{"formula": "cubic inverse perovskite Ca3GeO", "case": "Nb atom occupying a Ca lattice site (NbCa), 1 in 21", "xc": "MS-B86bl", "total spin magnetic moment of the cell [μB]": 3, "max. atomic spin moment m_s [μB]": 1.885}
{"formula": "RbLaSiC4N8", "sg": "I-4", "case": "neutral C vacancy, 30-atom cell", "xc": "r2SCAN meta-GGA", "total spin magnetic moment of the cell [μB]": 2, "max. atomic spin moment m_s [μB]": 0.674}
{"formula": "GeSi2N4", "sg": "P21/m", "case": "Ga substituting for Si (site 2 of 2), 12.5% Ga", "xc": "DFT (PBEsol)", "remark": "doubtful: the moment doesn't fit the electron count, so bands are partly filled on this k-mesh", "total spin magnetic moment of the cell [μB]": 0.742, "max. atomic spin moment m_s [μB]": 0.170}
{"formula": "RbFeS2O8", "sg": "P-3", "case": "neutral Fe-on-S antisite defect (FeS), 36-atom cell", "xc": "LDA+U", "remark": "not the ground state", "total spin magnetic moment of the cell [μB]": 17, "max. atomic spin moment m_s [μB]": 4.175}
{"formula": "BaZnP2O7", "sg": "P-1", "case": "Ga substituting for Zn, 1 in 4", "xc": "r2SCAN+D3(BJ)-ATM", "total spin magnetic moment of the cell [μB]": 1, "max. atomic spin moment m_s [μB]": 0.253}
{"formula": "InAl5As6", "sg": "R3", "case": "neutral In self-interstitial (In_i), 24-atom cell", "xc": "r2SCAN meta-GGA", "remark": "doubtful", "total spin magnetic moment of the cell [μB]": 0.100, "max. atomic spin moment m_s [μB]": 0.006}
{"formula": "eulytite (Bi4Si3O12)", "case": "Ni atom occupying a Bi lattice site (NiBi), 1 in 8", "xc": "MS-B86bl", "remark": "doubtful: the moment doesn't fit the electron count, so bands are partly filled on this k-mesh", "total spin magnetic moment of the cell [μB]": 2.852, "max. atomic spin moment m_s [μB]": 1.766}
{"formula": "Ga6P5Sb", "sg": "P3m1", "case": "neutral Sb vacancy (VSb), 48-atom cell", "xc": "r2SCAN+rVV10", "remark": "doubtful: the moment doesn't fit the electron count, so bands are partly filled on this k-mesh", "total spin magnetic moment of the cell [μB]": 1.222, "max. atomic spin moment m_s [μB]": 0.128}
{"formula": "B-Nb2O5", "case": "Y atom occupying a Nb lattice site (YNb), 25% Y", "xc": "r2SCAN meta-GGA", "total spin magnetic moment of the cell [μB]": 2, "max. atomic spin moment m_s [μB]": 0.814}
{"formula": "Cs3GeF7", "sg": "P4/mbm", "case": "neutral Cs self-interstitial (Cs_i), 44-atom cell", "xc": "r2SCAN meta-GGA", "total spin magnetic moment of the cell [μB]": 1, "max. atomic spin moment m_s [μB]": 0.213}
{"formula": "Mg3VO4", "sg": "Pm-3m", "case": "Cr atom occupying a vanadium lattice site (Cr_V), 1 in 4", "xc": "LAK", "total spin magnetic moment of the cell [μB]": 1}
{"formula": "rock-salt SnSe", "sg": "Fm-3m", "case": "Co substituting for Sn, 12.5% Co", "xc": "AK13", "remark": "doubtful: the moment doesn't fit the electron count, so bands are partly filled on this k-mesh", "total spin magnetic moment of the cell [μB]": 2.75, "max. atomic spin moment m_s [μB]": 2.085}